formula, space group, method, result, experiment
K2Cu9S6, Pmm2, r²SCAN, ρ 4.64 g/cm3; energy relative to competing phases 55 meV per atom; cohesive energy Ec 3.65 eV atom⁻¹; DOS at the Fermi level 0.23 per eV per atom, -
scandium oxysulfide, P63/mmc, r2SCAN+rVV10, ρ 3.81 g/cm3; energy relative to competing phases -46 meV per atom; cohesive energy Ec 6.83 eV atom⁻¹, -
brannerite-type ZnV2O6, C2/m, r²SCAN, ρ 4.36 g/cm3; energy relative to competing phases 1 meV per atom; cohesive energy Ec 5.43 eV atom⁻¹, ZnV2O6 (C2): density 4350 kg/m³
KNaSiO3, P21, r²SCAN, ρ 2.67 g/cm3; energy relative to competing phases 15 meV per atom; cohesive energy Ec 5.05 eV atom⁻¹, -
Si2O3Cl2, C2, optB86b-vdW, ρ 1.93 g/cm3; energy relative to competing phases 33 meV per atom, -
Ga2Al2SeS5, Pmc21, optB86b-vdW, ρ 3.55 g/cm3; energy relative to competing phases 17 meV per atom, -
ScAl3O6, R3, r²SCAN, ρ 4.01 g/cm3; energy relative to competing phases 56 meV per atom; cohesive energy Ec 6.57 eV atom⁻¹, -
YBiO4, C2/c, r2SCAN+rVV10, ρ 7.73 g/cm3; energy relative to competing phases 39 meV per atom; cohesive energy Ec 5.29 eV atom⁻¹, -
BaIn2GeTe6, I422, r2SCAN+rVV10, ρ 5.38 g/cm3; energy relative to competing phases 47 meV per atom; cohesive energy Ec 3.30 eV atom⁻¹, -
ScNi3, Pm-3m, BEEF-vdW, ρ 7.06 g/cm3, -
NdRh2In7, P4/mmm, r²SCAN, ρ 8.23 g/cm3; energy relative to competing phases 126 meV per atom; DOS at the Fermi level 0.45 per eV per atom, -
spinel magnesium indium oxide, -, r²SCAN, ρ 5.90 g/cm3; energy relative to competing phases 39 meV per atom; cohesive energy Ec 4.69 eV atom⁻¹, -
PbTi2SnO6, P4mm, r2SCAN+rVV10, ρ 6.64 g/cm3; energy relative to competing phases 50 meV per atom; cohesive energy Ec 5.91 eV atom⁻¹, -
SrMgOsO6, P-31c, r2SCAN+rVV10, ρ 5.42 g/cm3; energy relative to competing phases 38 meV per atom; cohesive energy Ec 5.27 eV atom⁻¹, -
Mg3W4Mo4B8, I-4m2, r2SCAN+rVV10, ρ 9.42 g/cm3; energy relative to competing phases 32 meV per atom; cohesive energy Ec 6.34 eV atom⁻¹; DOS at the Fermi level 0.29 per eV per atom, -
NaAuGe, Imm2, GGA-PBE, ρ 7.71 g/cm3; energy relative to competing phases -50 meV per atom; cohesive energy Ec 2.93 eV atom⁻¹; DOS at the Fermi level 0.28 per eV per atom, -
DyZrGa6, Fm-3m, BEEF-vdW, ρ 7.41 g/cm3; DOS at the Fermi level 0.30 per eV per atom, -
In2Ge3Te3O18, P321, HSE, ρ 6.04 g/cm3, -
LiMg2In, Fm-3m, r²SCAN, ρ 3.44 g/cm3; energy relative to competing phases 8 meV per atom; cohesive energy Ec 2.06 eV atom⁻¹; DOS at the Fermi level 0.25 per eV per atom, -
cesium hydroxide, Pnma, r²SCAN, ρ 4.47 g/cm3; energy relative to competing phases -166 meV per atom; cohesive energy Ec 3.36 eV atom⁻¹, -
Eu2BiO2, I4/mmm, r²SCAN, ρ 7.99 g/cm3; energy relative to competing phases 54 meV per atom; cohesive energy Ec 4.88 eV atom⁻¹; DOS at the Fermi level 1.11 per eV per atom, -
Pb4PtTi3O12, R3c, r²SCAN, ρ 9.06 g/cm3; energy relative to competing phases 40 meV per atom; cohesive energy Ec 5.35 eV atom⁻¹, -
aluminium fluoride, P6/mmm, r2SCAN+rVV10, ρ 2.79 g/cm3; energy relative to competing phases 22 meV per atom; cohesive energy Ec 5.49 eV atom⁻¹, "AlF3 (R-3c): cohesive energy 510 kcal/mol, or 5.53 eV per atom (298 K); AlF3 (trigonal, R-3c): density 3.1 g/cm³"
RhHg2, P4/mmm, GGA-PBE, ρ 12.70 g/cm3; cohesive energy Ec 2.04 eV atom⁻¹; DOS at the Fermi level 0.35 per eV per atom, -
emplectite (BiCuS2), -, r²SCAN, ρ 6.35 g/cm3; energy relative to competing phases -10 meV per atom; cohesive energy Ec 3.38 eV atom⁻¹, "density 6.393 g/cm³ (emplectite, single crystal, X-ray density, X-ray diffraction)"
rubidium hexafluoronickelate(IV), Fm-3m, r2SCAN+U, ρ 3.84 g/cm3; energy relative to competing phases -108 meV per atom, -
Ni2Sn, P63/mmc, r²SCAN, ρ 9.61 g/cm3; energy relative to competing phases 84 meV per atom; cohesive energy Ec 4.28 eV atom⁻¹; DOS at the Fermi level 0.60 per eV per atom, -
Cd2As3Cl, C2/c, r2SCAN+rVV10, ρ 5.35 g/cm3; energy relative to competing phases 10 meV per atom; cohesive energy Ec 2.64 eV atom⁻¹, -
PbZn2TiO6, R3, r2SCAN+rVV10, ρ 7.18 g/cm3; energy relative to competing phases 48 meV per atom; cohesive energy Ec 4.80 eV atom⁻¹, -
SrNiN, P42/mmc, r²SCAN, ρ 5.36 g/cm3; cohesive energy Ec 4.38 eV atom⁻¹, -
Li2SiTeO6, P-1, GGA-PBE, ρ 4.26 g/cm3; energy relative to competing phases 69 meV per atom; cohesive energy Ec 4.73 eV atom⁻¹, -
lanarkite-type dilead molybdate, -, r²SCAN, ρ 7.01 g/cm3; energy relative to competing phases -4 meV per atom; cohesive energy Ec 4.98 eV atom⁻¹, density 7.1 g/cm³ (single crystal)